DFT results

Crystal; Case; Method; Remark; Apparent barrier (transition state vs. separated reactants) [eV]; Energy barrier with respect to the adsorbed state [eV]; Shift of the transition-state energy by the inhibitor, inhibited less uninhibited surface, each at its best site [eV]; ΔE_rxn (separated reactants → adsorbed products) [eV]; Reaction energy from the separated reactants to the separated products [eV]
amorphous SiO2 surface with an OH density of 4.1 nm⁻²; "reaction O-H* + HfCl4 → O-HfCl3* + HCl at a full inhibitor layer of (tert-butyl)(dimethylamino)dimethylsilane (bound by SiMe2(tBu)(NMe2) + H* → SiC6H15* + C2H7N; 2.1 per nm²), less one molecule per cell,, simulation cell cross-section 1.45 nm²"; optB88-vdW//r²SCAN+rVV10; "not checked against measurements; one patch of a glass that a learned potential made; the slab has a lower form"; -0.64; 0.55; 0.05; -0.80; -0.55